Computed values

According to PBEsol + Landauer transport, the MnP-type NiSi (110) twin boundary with Ru in place of Si (1.47 solute atoms/nm²) (remark: the same calculation in r2SCAN missed its lab check on pure metals' clean boundaries; may not be converged) has a specific resistance added to the clean boundary's of 0.47 fΩ m², a specific resistance of 1.62 fΩ m², a mean electron reflection probability of 50.0 % and a Landauer conductance per area of 0.3084 ×10¹⁵ S/m². According to r2SCAN + Landauer transport, Ti at the Σ5 (210)[001] symmetric tilt grain boundary in fcc Rh (substituting for Rh, 1.24 solute atoms per nm²) (remark: this method missed its lab check on pure metals' clean boundaries; may not be converged) has a specific resistance added to the clean boundary's of 0.060 fΩ m², a specific resistance of 0.369 fΩ m², a mean electron reflection probability of 46.5 % and a Landauer conductance per area of 1.261 ×10¹⁵ S/m². According to LAK + Landauer transport, N at the Σ3 (111)[1-10] STGB in bcc Mo (interstitial, 1.45 solute atoms/nm²) (remark: the same calculation in r2SCAN missed its lab check on pure metals' clean boundaries; may not be converged) has a specific resistance added to the clean boundary's of 0.058 fΩ m², a specific resistance of 0.862 fΩ m², a mean electron reflection probability of 50.0 % and a Landauer conductance per area of 0.5803 ×10¹⁵ S/m². According to PBEsol + Landauer transport, interstitial H at the Σ3 (112)[1-10] symmetric tilt grain boundary in CsCl-type RuAl (1.15 solute atoms per nm²) (remark: the same calculation in r2SCAN missed its lab check on pure metals' clean boundaries) has a specific resistance added to the clean boundary's of -0.017 fΩ m², a specific resistance of 0.604 fΩ m², a mean electron reflection probability of 45.2 % and a Landauer conductance per area of 0.7479 ×10¹⁵ S/m². At the r2SCAN + Landauer transport level, C at the Σ3 (111)[1-10] symmetric tilt grain boundary (coherent twin) in fcc Cu (interstitial, 3.01 solute atoms per nm²) (remark: this method missed its lab check on pure metals' clean boundaries; the solute hardly binds there; the solute's site lies off the boundary plane) shows a specific resistance added to the clean boundary's of 0.361 fΩ m², a specific resistance of 0.388 fΩ m², a mean electron reflection probability of 30.2 % and a Landauer conductance per area of 0.7782 ×10¹⁵ S/m². According to PBEsol + Landauer transport, C interstitial at the 53° asymmetric GB (12 -10 -2 3)/(-4 -6 10 13) in hcp Ru (123 sites prescreened with a machine-learned potential, this one at rank 50 from the most stable, 0.77 solute atoms per square nanometre) (remark: the same calculation in r2SCAN missed its lab check on pure metals' clean boundaries) has a specific resistance added to the clean boundary's of 0.021 fΩ m², a specific resistance of 0.809 fΩ m², a mean electron reflection probability (incident from the (12 -10 -2 3) grain) of 52.5 %, a mean electron reflection probability (incident from the (-4 -6 10 13) grain) of 59.6 % and a Landauer conductance per area of 0.6934 ×10¹⁵ S/m². According to PBEsol + Landauer transport, H at the asymmetric 52.2° grain boundary (3 -4 0)/(2 -11 10) (Σ75) in CsCl-type NiAl (lowest arrangement found, 3.25 solute atoms per nm²) (remark: the same calculation in r2SCAN missed its lab check on pure metals' clean boundaries; may not be converged) has a specific resistance added to the clean boundary's of 0.033 fΩ m², a specific resistance of 0.721 fΩ m², a mean electron reflection probability (incident from the (3 -4 0) grain) of 42.5 %, a mean electron reflection probability (incident from the (2 -11 10) grain) of 42.9 % and a Landauer conductance per area of 0.5922 ×10¹⁵ S/m². According to PBEsol+SOC + Landauer transport, F-decorated Σ11 (113)[1-10] STGB of FCC Ir (on Ir sites, solute coverage 8.16 atoms/nm²) (remark: the same calculation in r2SCAN missed its lab check on pure metals' clean boundaries; the solute changed the boundary's structure) has a specific resistance added to the clean boundary's of 0.499 fΩ m², a specific resistance of 0.831 fΩ m², a mean electron reflection probability of 61.7 % and a Landauer conductance per area of 0.7424 ×10¹⁵ S/m². According to PBEsol + Landauer transport, Cl substituting for Sc at the Σ11 (113)[1-10] symmetric tilt grain boundary in L12 Al3Sc (0.9 solute atoms/nm²) (remark: the same calculation in r2SCAN missed its lab check on pure metals' clean boundaries; may not be converged) has a specific resistance added to the clean boundary's of -0.15 fΩ m², a specific resistance of 1.57 fΩ m², a mean electron reflection probability of 47.4 % and a Landauer conductance per area of 0.3024 ×10¹⁵ S/m². At the LAK + Landauer transport level, Al replacing Ir at an asymmetric grain boundary of CsCl-type IrAl (Σ = 75, boundary planes (3 -4 0) and (2 -11 10), misorientation angle 52.2°) (most stable configuration found, antisite areal density 1.49 nm⁻²) (remark: the same calculation in r2SCAN missed its lab check on pure metals' clean boundaries; includes any change in the boundary's own structure; may not be converged) shows a specific resistance added to the clean boundary's of -0.94 fΩ m².